First-principles data

Compound, Symmetry, System, Method, Remark, Mean electron mass [m_e]
monoclinic ordered Ga0.75Al0.125In0.125As0.875Sb0.125, Cm, uniaxial strain ε = -1% along [001], r2SCAN, -, 0.06
Sr2Ca2Sb2S, I4/mmm, +2.25% shear strain between [001] and [110], HSE06, -, 0.28
triclinic C2H7N3Se2, P-1, -, r2SCAN+D3(BJ), -, 1.49
InBN2, R3m, -, SCAN, -, 0.19
elpasolite Cs2NaYbF6, -, -, r2SCAN, -, 0.45
tetragonal ordered NaIn0.5Al0.5S2, I-4, -, LDA+SOC, -, 0.29
hexagonal SnMgSeTe, P63mc, -, LDA, doubtful, 0.30
trigonal AlSiO3, P-31m, uniaxial strain ε = -2% along [1-100], r2SCAN, -, 2.40
orthorhombic BaInCuS3, Cmcm, -, PBEsol, -, 0.18
monoclinic NaHgSe, C2/m, uniaxial strain ε = +2% along [001], PBEsol, doubtful, 0.21
Au2CdGeS4, Pmn21, -, PBEsol, -, 0.43
orthorhombic MgHg2Zn3Te6, Pmm2, at a pressure of 1 GPa, GLLB-SC, -, 0.08
monoclinic PbGe7SeTe7, Cm, -, r2SCAN, -, 0.29
monoclinic C4H9PO4Se, Pc, -, r2SCAN+D3(BJ)-ATM, doubtful, 2.97
orthorhombic As2S3 (arsenic trisulfide), Pnma, cell parameters taken from Sb2S3, rev-vdW-DF2, -, 0.36
rhombohedral Cs3Rb2CuBiSb, R3m, -, BEEF-vdW, -, 0.16